First-principles data

PBEsol predicts that Mg5SSeTe3 (R3m) (+0.8% uniaxial strain along [0001]) has a lowest zone-center optical phonon frequency (negative if imaginary) of 25.84 cm⁻¹, an average ε_∞ of 5.281, a static refractive index n(0) averaged over directions of 2.298 and a Δn (n_e − n_o) of -0.006.
PBEsol predicts that AgCu2Ga (P4/mmm) (on the lattice of RhCu2Ga) has a calculated VBM–CBM gap of 0.00 eV.
HSE06 predicts that ScZn₃GaO₆ (R3m) has a calculated VBM–CBM gap of 3.40 eV.
r2SCAN predicts that Be₂Zn₃SSe₄ (R3m) (at 2 GPa) has a static k value of 8.3.
optPBE-vdW gives WSSe (C2/m) a DOS within ~0.2 eV of E_F of 0.385 states/eV per atom.
LDA predicts that Ba₃La (P6̄m2) has a lowest zone-center optical phonon frequency (negative if imaginary) of 25.42 cm⁻¹.
HSE06 predicts that SrZnAs (C2/m) has a calculated density of 4.926 g/cm3, a mean nearest-neighbour (NN) spacing of 2.774 Å, a unit-cell parameter a of 10.52 Å, a b of 4.397 Å, a c of 6.740 Å and a conventional unit cell angle β of 99.82 degrees.
AM05 gives ordered In₀.₅Al₀.₅S (I4/mcm) an enthalpy of formation of -0.82 eV per atom.
PBEsol predicts that TiV₂Mn₃ (P4/mmm) (on the lattice of TiNb2Mn3) (remark: doubtful) has a lowest zone-center optical phonon frequency (negative if imaginary) of 97.74 cm⁻¹.
HSE06 predicts that Mg₂Pb₃S₃Se₂ (R3̄m) (+1% biaxial strain in the (10-10) plane) (remark: without LO-TO splitting) has a highest-frequency Γ mode without LO–TO splitting of 303 cm⁻¹.
LDA predicts that B2 FeSi (+1% biaxial strain in the (001) plane) (remark: doubtful) has a mean carrier speed at the Fermi energy of 1.755 10⁵ m/s.
PBEsol+SOC predicts that RhPt₃ (P4/mmm) has a calculated VBM–CBM gap of 0.00 eV.
MACE-MPA-0 (machine-learned potential) gives TaNb₃AsBi₃ (Pmm2) (+2.4% uniaxial strain along [010]) a mean atomic volume of 21.6 Å3/atom.
MS0 predicts that Pt₅Zn₃ (R3̄m) has a DOS within ~0.2 eV of E_F of 0.370 states/eV per atom.
PBEsol gives B2 YIr (Pm3̄m) a calculated VBM–CBM gap of 0.00 eV.
In the lab, AlN (2H, P63mc) shows a thermal conductivity of 2.85 W/(cm K). In the lab, AlN (phase not stated) shows a thermal conductivity of 173.2 W/(m K) (ceramic, sintered at 5 GPa, then annealed at 5 GPa, 970 C, 2 h; contains grain-boundary phase; density 3.318 g/cm3). In the lab, AlN (wurtzite, P63mc) shows a thermal conductivity of 2.5 W/(cm K) (single crystal, 300 K). PET-OMat-S+D3(BJ) (machine-learned potential) gives AlN (P6₃/mmc) a Tr(κ_L)/3 at 300 K of 52.27 W m⁻¹ K⁻¹, a κ_L (⊥ c, 300 K) of 39.76 W m⁻¹ K⁻¹, a c-axis component of the lattice thermal conductivity tensor at 300 K of 77.28 W m⁻¹ K⁻¹ and a directionally averaged lattice thermal conductivity at 300 K without isotope scattering of 52.30 W m⁻¹ K⁻¹.